Formula & System & Theory & Remark & Result \\
\hline
the reaction CH2C(O)O* → CHC(O)O* + H* on Rh(111) & - & harmonic transition-state theory on rev-vdW-DF2 & this method missed its lab check on barriers & log10 of the forward rate constant in s⁻¹ (200 °C) 6.3; log10 of the forward rate constant in s⁻¹ (300 °C) 7.6; log10 of the forward rate constant in s⁻¹ (400 °C) 8.5; log10 of the backward rate constant in s⁻¹ (300 °C, per site at unit coverages) 8.1 \\
CCHC_ads → CHC_ads + C$_{ads}$ on TiSi$_{2}$(131) (C54 structure, Si/Ti termination, a < b < c) & - & harmonic transition-state theory on r2SCAN+rVV10//rev-vdW-DF2 & the same calculation in rev-vdW-DF2 missed its lab check on barriers; the barrier may be too low, as DFT didn't follow the whole path & log10 of the forward rate constant in s⁻¹ (200 °C) -2.1; log10 of the forward rate constant in s⁻¹ (300 °C) 0.6; log10 of the forward rate constant in s⁻¹ (400 °C) 2.6 \\
OSiO(ads) → SiO(ads) + O(ads) on Si-terminated CoSi$_{2}$(111) & - & harmonic transition-state theory on rev-vdW-DF2 & this method missed its lab check on barriers & log10 of the forward rate constant in s⁻¹ (200 °C) -0.8; log10 of the forward rate constant in s⁻¹ (300 °C) 1.7; log10 of the forward rate constant in s⁻¹ (400 °C) 3.5; log10 of the backward rate constant in s⁻¹ (300 °C, per site at unit coverages) 11.4 \\
the reaction cyclo[C(CHC)CCHCHCH]* → cyclo[C(CHC)CCCHCH]* + H* on Ru(0001) & - & harmonic transition-state theory on rev-vdW-DF2 & this method missed its lab check on barriers & log10 of the forward rate constant in s⁻¹ (200 °C) 6.9; log10 of the forward rate constant in s⁻¹ (300 °C) 7.9; log10 of the forward rate constant in s⁻¹ (400 °C) 8.7; log10 of the backward rate constant in s⁻¹ (300 °C, per site at unit coverages) 7.9 \\
elementary step SiH$_{2}$F* → SiHF* + H* on Si-terminated MoSi$_{2}$(10-11) (hexagonal phase) & - & harmonic transition-state theory on r2SCAN+rVV10//rev-vdW-DF2 & the same calculation in rev-vdW-DF2 missed its lab check on barriers; the surface itself rearranges; a pose with a barely broken bond is lower & log10 of the forward rate constant in s⁻¹ (200 °C) 12.8; log10 of the forward rate constant in s⁻¹ (300 °C) 12.8; log10 of the forward rate constant in s⁻¹ (400 °C) 12.9 \\
splitting of surface-bound MoNF into surface-bound MoF and one nitrogen adatom on the (001) face of beta-Mo$_{2}$N terminated by molybdenum and nitrogen & - & harmonic transition-state theory on RPBE//rev-vdW-DF2 & the surface itself rearranges & log10 of the forward rate constant in s⁻¹ (200 °C) 4.0; log10 of the forward rate constant in s⁻¹ (300 °C) 5.6; log10 of the forward rate constant in s⁻¹ (400 °C) 6.7; log10 of the backward rate constant in s⁻¹ (300 °C, per site at unit coverages) 7.7 \\
BH$_{2}$N(C(CH$_{3}$)(NCH(CH$_{3}$)$_{2}$))(CH(CH$_{3}$)$_{2}$)* → iPr-amd* + BH$_{2}$* on Cu(111) & iPr-amd: N,N'-diisopropylacetamidinate & harmonic transition-state theory on r2SCAN+rVV10//rev-vdW-DF2 & the same calculation in rev-vdW-DF2 missed its lab check on barriers & log10 of the forward rate constant in s⁻¹ (200 °C) 1.6; log10 of the forward rate constant in s⁻¹ (300 °C) 3.6; log10 of the forward rate constant in s⁻¹ (400 °C) 5.1; log10 of the backward rate constant in s⁻¹ (300 °C, per site at unit coverages) 10.6; log10 of the reaction probability per collision from the gas (300 °C) -2.3 \\
Mo(CH$_{3}$NCH$_{2}$)(ads) → Mo(ads) + CH$_{3}$NCH$_{2}$(ads) on Mo(110) & - & harmonic transition-state theory on optB88-vdW//rev-vdW-DF2 & the same calculation in rev-vdW-DF2 missed its lab check on barriers & log10 of the forward rate constant in s⁻¹ (200 °C) 8.2; log10 of the forward rate constant in s⁻¹ (300 °C) 9.1; log10 of the forward rate constant in s⁻¹ (400 °C) 9.7; log10 of the backward rate constant in s⁻¹ (300 °C, per site at unit coverages) 7.1 \\
CH$_{3}$NCH$_{2}$(ads) → CH$_{3}$NCH(ads) + H(ads) on Si-terminated NbSi$_{2}$(10-12) & - & harmonic transition-state theory on r2SCAN+rVV10//rev-vdW-DF2 & the same calculation in rev-vdW-DF2 missed its lab check on barriers & log10 of the forward rate constant in s⁻¹ (200 °C) 7.8; log10 of the forward rate constant in s⁻¹ (300 °C) 8.7; log10 of the forward rate constant in s⁻¹ (400 °C) 9.4; log10 of the backward rate constant in s⁻¹ (300 °C, per site at unit coverages) 6.6; log10 of the reaction probability per collision from the gas (300 °C) 0.0 \\
reaction H$_{2}$* + O* → OH* + H* on W(110) & - & harmonic transition-state theory on rev-vdW-DF2 & this method missed its lab check on barriers & log10 of the forward rate constant in s⁻¹ (200 °C, per site at unit coverages) 2.1; log10 of the forward rate constant in s⁻¹ (300 °C, per site at unit coverages) 3.9; log10 of the forward rate constant in s⁻¹ (400 °C, per site at unit coverages) 5.2; log10 of the backward rate constant in s⁻¹ (300 °C, per site at unit coverages) 7.4 \\
dissociation of adsorbed AlH$_{2}$(CH$_{3}$) into adsorbed AlH$_{2}$ and CH$_{3}$ on the Al-terminated Al$_{3}$Ti(110) surface & - & harmonic transition-state theory on r2SCAN+rVV10//rev-vdW-DF2 & the same calculation in rev-vdW-DF2 missed its lab check on barriers & log10 of the forward rate constant in s⁻¹ (200 °C) 6.9; log10 of the forward rate constant in s⁻¹ (300 °C) 7.9; log10 of the forward rate constant in s⁻¹ (400 °C) 8.6; log10 of the backward rate constant in s⁻¹ (300 °C, per site at unit coverages) 12.5; log10 of the reaction probability per collision from the gas (300 °C) 0.0 \\
the reaction Ni(C2H5)Cl* → Ni(C2H4)Cl* + H* on Al/Ni-terminated NiAl(110) & - & harmonic transition-state theory on RPBE//rev-vdW-DF2 & the barrier may be too low, as DFT didn't follow the whole path & log10 of the forward rate constant in s⁻¹ (200 °C) 8.1; log10 of the forward rate constant in s⁻¹ (300 °C) 9.0; log10 of the forward rate constant in s⁻¹ (400 °C) 9.5; log10 of the backward rate constant in s⁻¹ (300 °C, per site at unit coverages) 7.2 \\